First-principles data

Crystal & Symmetry & System & Method & Result \\
\hline
MoVTe4 & P-6m2 & -1.5% uniaxial strain along [1-100] & rVV10 & frequency of the lowest Γ-point optical mode (negative values denote imaginary frequencies) 21.57 cm-1 \\
Nb$_2$Ag & Fmmm, No. 69 & using the Nb$_2$Cu cell parameters & DFT-HSE06 & frequency of the lowest Γ-point optical mode (negative values denote imaginary frequencies) 101.7 cm-1 \\
Mg$_2$AlNbO$_6$ & Fm$\bar{3}$m, No. 225 & - & MACE-MPA-0 (machine-learned potential) & frequency of the lowest Γ-point optical mode (negative values denote imaginary frequencies) -307.1 cm-1 \\
ordered Ba$_2$Si$_{0.5}$Ge$_{0.5}$O$_4$ & Pmn2$_1$, No. 31 & at 8 gigapascals & PET-OMat-S (machine-learned potential) & frequency of the lowest Γ-point optical mode (negative values denote imaginary frequencies) 58.44 cm-1 \\
B$_2$NP & P3m1, No. 156 & - & DFT (LDA) & frequency of the lowest Γ-point optical mode (negative values denote imaginary frequencies) 271.5 cm-1 \\
Mg$_2$AgInSe$_4$ & I$\bar{4}$2m, No. 121 & +0.75% equibiaxial strain in (100) & DFT-HSE06 & frequency of the lowest Γ-point optical mode (negative values denote imaginary frequencies) 49.66 cm-1 \\
L21 ScCu$_2$In & - & +2% equibiaxial strain in (001) & CHGNet 0.3.0 (machine-learned potential) & frequency of the lowest Γ-point optical mode (negative values denote imaginary frequencies) 48.51 cm-1 \\
ordered Ge$_{0.5}$Sn$_{2.5}$C & R3m, No. 160 & - & DFT-r2SCAN & frequency of the lowest Γ-point optical mode (negative values denote imaginary frequencies) 11.29 cm-1 \\
NbWVC$_3$ & Cm, No. 8 & - & DFT-PBEsol & frequency of the lowest Γ-point optical mode (negative values denote imaginary frequencies) 181.4 cm-1; electron-phonon mass enhancement parameter λ 0.784; electron MFP at 300 K 2.366 nm \\
YPd & Cmcm, No. 63 & uniaxial [010] strain of -1.2% & HSE03 & frequency of the lowest Γ-point optical mode (negative values denote imaginary frequencies) 91.10 cm-1 \\
Ag$_2$CuAl$_3$ & Cmmm, No. 65 & using the Ru$_2$CuAl$_3$ cell parameters & DFT-r2SCAN & frequency of the lowest Γ-point optical mode (negative values denote imaginary frequencies) 47.26 cm-1 \\
Rh$_2$ZnIn & P4/mmm, No. 123 & using the Rh$_2$ZnAl cell parameters & HSE12s & frequency of the lowest Γ-point optical mode (negative values denote imaginary frequencies) 174.1 cm-1 \\